DFT results

CHCHCCHCHCHC on the (100) surface of rhodium by RPBE//rev-vdW-DF2 (remark: the same calculation in rev-vdW-DF2 missed its lab check) -> reaction energy of formation from gaseous CH4 and gaseous H2 8.40 eV
oxygen interstitial (O_i) in amorphous Ga-Zn oxide with Ga:Zn = 2:1, at a site where it rests at charge 0 as a peroxide ion, with O bonded to Ga at 1.95 Å, Zn at 2.03 Å, Ga at 2.03 Å, and O bonded to Ga at 1.99 Å, Zn at 2.22 Å, Fermi level at the conduction band minimum, against ½O2 by HSE06 hybrid DFT (remark: a learned potential made the glass; not checked against measurements, and a related check on crystals missed; a single hole may be bound too weakly; one site in one model; a lower form of another sort isn't counted) -> defect formation energy E^f[X^q] for q = -1 0.34 eV
In-on-Al substitutional defect near the amorphous Al2O3/amorphous InGa3Zn2O8 heterointerface, 0.0 Å into the amorphous InGa3Zn2O8 from interface 2, at a site bonded to 4 O, Fermi level at the VBM of amorphous InGa3Zn2O8, against tetragonal In and fcc Al by HISS (remark: one site in one model; not converged with the cell's size; a hybrid's energy for a metal is a doubtful reference; not checked against measurements) -> E^f (q = +2) 1.22 eV
CH3C(CH)N adsorbed on Ni/Si-terminated NiSi(010) (axes b < a < c) by optB88-vdW//rev-vdW-DF2 (remark: the same calculation in rev-vdW-DF2 missed its lab check) -> formation energy taking CH4(g), NH3(g) and H2(g) as reference states 2.39 eV
CHCCCHC on the (100) surface of iridium by RPBE//rev-vdW-DF2 (remark: the same calculation in rev-vdW-DF2 missed its lab check) -> reaction energy of formation from gaseous CH4 and gaseous H2 7.15 eV
CH2CH2OH on the (0001) surface of ruthenium precovered with 5.9 CH3 species per nm², lateral cell area: 1.02 nm² by RPBE//rev-vdW-DF2 (remark: the same calculation in rev-vdW-DF2 missed its lab check on clean surfaces) -> formation energy taking CH4(g), H2O(g) and H2(g) as reference states 2.94 eV, coverage-induced change in adsorption energy from the clean surface (positive if weaker) 0.44 eV
interstitial carbon close to the interface of Al2O3 with the (0001) face of 4H-SiC, 1.1 Å into the amorphous Al2O3 from interface 1, the Si face, (0001), of 4H-SiC against Al2O3, bonded to 1 Al + 2 O at charge +2, bonded to 3 Al + 1 O at charge -2, Fermi level at the VBM of 4H-SiC, against graphite by r2SCAN meta-GGA (remark: one site in one model; includes a wider rearrangement of the stack; not checked against measurements) -> E^f (q = +1) 2.97 eV, E^f (q = 0) 4.23 eV
V_As near the HfO2/GaAs(110) interface, 7.1 Å into the GaAs from interface 1, the upper (110) face of GaAs against HfO2, at a site bonded to 4 Ga, Fermi level at the VBM of GaAs, against grey As by HISS (remark: one site in one model; the defect moves or rebonds away from this site; not checked against measurements) -> E^f (q = -2) 6.53 eV, E^f (q = -3) 7.28 eV
Cu-on-In substitutional defect near the amorphous HfO2/amorphous In3GaZn2O8 heterointerface, 0.6 Å into the amorphous In3GaZn2O8 from interface 2, at a site bonded to 6 O, Fermi level at the VBM of amorphous In3GaZn2O8, against fcc Cu and tetragonal In by HSE06 hybrid DFT (remark: one site in one model; not converged with the cell's size; a hybrid's energy for a metal is a doubtful reference; not checked against measurements) -> E^f (q = 0) 3.74 eV
O vacancy near the interface of the (001) face of monoclinic ZrO2 on amorphous SiO2, 6.2 Å into the amorphous SiO2 from interface 2, at a site bonded to 2 Si, Fermi level at the VBM of monoclinic ZrO2, against O2 molecules by HISS (remark: one site in one model; includes a wider rearrangement of the stack; not converged with the cell's size; not checked against measurements) -> E^f (q = +2) -0.78 eV
O vacancy near the interface in HfO2/SiO2/Si(110), 0.1 Å into the amorphous HfO2 from interface 2, the first interface of SiO2 with HfO2, at a site bonded to 2 Hf + 1 Si, Fermi level at the VBM of Si, against O2 molecules by r2SCAN meta-GGA (remark: one site in one model; a nearby site is lower; a lower state of another sort isn't counted; a lower structure may be missing; not checked against measurements) -> E^f (q = +2) 5.87 eV